We ran r²SCAN+rVV10 on FeBiO (space group P2/c) and found that its density ρ is 8.45 g cm⁻³, its decomposition energy (negative if stable) is 233 meV per atom, its E_coh per atom is 4.19 eV per atom and its total density of states (TDOS) at E_F is 0.60 per eV per atom.
When GaCuBa (space group P6_3/mmc) is calculated with rev-vdW-DF2, the density ρ is 5.68 g cm⁻³, the decomposition energy (negative if stable) is 87 meV per atom and the total density of states (TDOS) at E_F is 0.93 per eV per atom.
When Zr2Bi5O12 (space group C2/m) is calculated with r²SCAN, the density ρ is 8.06 g cm⁻³, the decomposition energy (negative if stable) is 95 meV per atom, the E_coh per atom is 4.93 eV per atom and the total density of states (TDOS) at E_F is 0.08 per eV per atom.
We ran r²SCAN+rVV10 on Sn2Ag2Pr (space group I4/mmm) and found that its density ρ is 8.28 g cm⁻³, its decomposition energy (negative if stable) is 26 meV per atom and its total density of states (TDOS) at E_F is 0.21 per eV per atom.
We ran r²SCAN on MoSc3N4 (space group I-43m) and found that its density ρ is 5.47 g cm⁻³, its decomposition energy (negative if stable) is -35 meV per atom and its E_coh per atom is 6.41 eV per atom.
When InMoZr2 (space group Fm-3m) is calculated with r²SCAN, the density ρ is 8.03 g cm⁻³, the decomposition energy (negative if stable) is 103 meV per atom, the E_coh per atom is 5.04 eV per atom and the total density of states (TDOS) at E_F is 0.57 per eV per atom.
When Be2Co3B (space group Cmcm) is calculated with r²SCAN, the density ρ is 6.68 g cm⁻³, the decomposition energy (negative if stable) is 99 meV per atom, the E_coh per atom is 4.82 eV per atom and the total density of states (TDOS) at E_F is 0.41 per eV per atom.
When iron monoboride (space group Cmcm) is calculated with r²SCAN, the density ρ is 6.88 g cm⁻³, the decomposition energy (negative if stable) is -50 meV per atom, the E_coh per atom is 5.68 eV per atom and the total density of states (TDOS) at E_F is 0.46 per eV per atom. Experiment gives FeB (Pnma) a density of 6.706 g/cm³ (X-ray).
When MnCoB2 (space group Pmc21) is calculated with r²SCAN, the density ρ is 7.01 g cm⁻³, the decomposition energy (negative if stable) is 63 meV per atom, the E_coh per atom is 5.40 eV per atom and the total density of states (TDOS) at E_F is 0.39 per eV per atom.
We ran HSE on W5N6 (space group P6_3/mcm) and found that its density ρ is 14.57 g cm⁻³ and its decomposition energy (negative if stable) is 166 meV per atom.
When Mn3C (space group Pnma) is calculated with r²SCAN, the density ρ is 6.84 g cm⁻³, the decomposition energy (negative if stable) is 98 meV per atom, the E_coh per atom is 4.30 eV per atom and the total density of states (TDOS) at E_F is 0.54 per eV per atom. In the lab, it shows a density of 7.53 g/cm³ (X-ray).
We ran r²SCAN+rVV10 on LiSiB (space group F-43m) and found that its density ρ is 2.46 g cm⁻³, its decomposition energy (negative if stable) is 29 meV per atom and its E_coh per atom is 4.43 eV per atom.
When CuMn2P2O8 (space group P-1) is calculated with r²SCAN+U, the density ρ is 3.92 g cm⁻³ and the decomposition energy (negative if stable) is -17 meV per atom.
We ran r²SCAN on InZn2AgS4 (space group I-42m) and found that its density ρ is 4.56 g cm⁻³, its decomposition energy (negative if stable) is 18 meV per atom and its E_coh per atom is 3.25 eV per atom.
We ran r²SCAN+rVV10 on stannic sulfide (space group Fd-3m) and found that its density ρ is 4.36 g cm⁻³, its decomposition energy (negative if stable) is -81 meV per atom and its E_coh per atom is 3.69 eV per atom. Experimentally, SnS2 (P-3m1) has a density of 4.49 g/cm³ and a cohesive energy of 3.49 eV per atom (heats of formation).
When Zr3HfN (space group Pmn2_1) is calculated with r²SCAN, the density ρ is 8.06 g cm⁻³, the decomposition energy (negative if stable) is 17 meV per atom, the E_coh per atom is 6.47 eV per atom and the total density of states (TDOS) at E_F is 0.61 per eV per atom.
When Zr3NaTe6 (space group P-31m) is calculated with r²SCAN, the density ρ is 5.33 g cm⁻³, the decomposition energy (negative if stable) is -6 meV per atom, the E_coh per atom is 4.28 eV per atom and the total density of states (TDOS) at E_F is 0.39 per eV per atom.
We ran r²SCAN+rVV10 on Sr2SbH (space group P4/nmm) and found that its density ρ is 4.61 g cm⁻³, its decomposition energy (negative if stable) is -23 meV per atom and its E_coh per atom is 3.35 eV per atom.
We ran r²SCAN+rVV10 on Zr3ON (space group R-3) and found that its density ρ is 7.04 g cm⁻³, its decomposition energy (negative if stable) is 35 meV per atom, its E_coh per atom is 7.11 eV per atom and its total density of states (TDOS) at E_F is 0.49 per eV per atom.
When Ga2Zn3Cu4 (space group P4/mmm) is calculated with r²SCAN, the density ρ is 8.12 g cm⁻³, the decomposition energy (negative if stable) is 24 meV per atom, the E_coh per atom is 2.95 eV per atom and the total density of states (TDOS) at E_F is 0.23 per eV per atom.
We ran r²SCAN+rVV10 on orpiment (arsenious sulfide) (space group P2_1/c) and found that its density ρ is 3.46 g cm⁻³, its decomposition energy (negative if stable) is -27 meV per atom and its E_coh per atom is 3.24 eV per atom. Measurements on As2S3 (P21/c) find a density of 3.43 g/cm³ (orpiment, 298 K). Measurements on As2S3 (phase not stated) find a cohesive energy of 3.32 eV per atom (heats of formation).
We ran r²SCAN on strontium magnesium tetrafluoride (space group Cmc2_1) and found that its density ρ is 3.92 g cm⁻³, its decomposition energy (negative if stable) is 18 meV per atom and its E_coh per atom is 5.19 eV per atom. Measurements on SrMgF4 (Cmcm) find a density of 3.9 g/cm³ (X-ray density, X-ray powder diffraction).
When WZnN2 (space group P6_3/mmc) is calculated with r²SCAN, the density ρ is 11.71 g cm⁻³, the decomposition energy (negative if stable) is 35 meV per atom and the E_coh per atom is 5.17 eV per atom.
We ran r²SCAN+rVV10 on ZnInAsSe (space group R3m) and found that its density ρ is 5.44 g cm⁻³, its decomposition energy (negative if stable) is 49 meV per atom and its E_coh per atom is 3.07 eV per atom.
When MgP4O6Cl10 (space group P-1) is calculated with r²SCAN+rVV10, the density ρ is 2.13 g cm⁻³, the decomposition energy (negative if stable) is -16 meV per atom and the E_coh per atom is 3.85 eV per atom. Measurements on it find a density of 2.04 g/cm³ (single crystal, X-ray density, X-ray diffraction).
We ran r²SCAN on In4AgSr (space group Cmcm) and found that its density ρ is 6.99 g cm⁻³, its decomposition energy (negative if stable) is 7 meV per atom, its E_coh per atom is 2.73 eV per atom and its total density of states (TDOS) at E_F is 0.30 per eV per atom.
We ran r²SCAN on NiZr2Sc (space group Cmcm) and found that its density ρ is 5.97 g cm⁻³, its decomposition energy (negative if stable) is 53 meV per atom, its E_coh per atom is 5.22 eV per atom and its total density of states (TDOS) at E_F is 0.93 per eV per atom.
When Co2MnLu2 (space group Immm) is calculated with r²SCAN, the density ρ is 9.94 g cm⁻³, the decomposition energy (negative if stable) is 39 meV per atom, the E_coh per atom is 4.43 eV per atom and the total density of states (TDOS) at E_F is 0.59 per eV per atom.
When B2 CoTi (space group Pm-3m) is calculated with r²SCAN, the density ρ is 6.65 g cm⁻³, the E_coh per atom is 5.11 eV per atom and the total density of states (TDOS) at E_F is 0.578 per eV per atom.
We ran r²SCAN+rVV10 on ZnLi2S2 (space group P3m1) and found that its density ρ is 2.93 g cm⁻³, its decomposition energy (negative if stable) is 40 meV per atom and its E_coh per atom is 3.47 eV per atom.
When InZr2C MAX phase is calculated with r²SCAN, the density ρ is 6.98 g cm⁻³, the decomposition energy (negative if stable) is -36 meV per atom, the E_coh per atom is 6.18 eV per atom and the total density of states (TDOS) at E_F is 0.26 per eV per atom. As measured, InZr2C (P63/mmc) has a density of 7.1 g/cm³.
When Bi2CoO6 (space group P321) is calculated with r²SCAN, the density ρ is 8.55 g cm⁻³, the decomposition energy (negative if stable) is 24 meV per atom, the E_coh per atom is 4.01 eV per atom and the total density of states (TDOS) at E_F is 0.40 per eV per atom.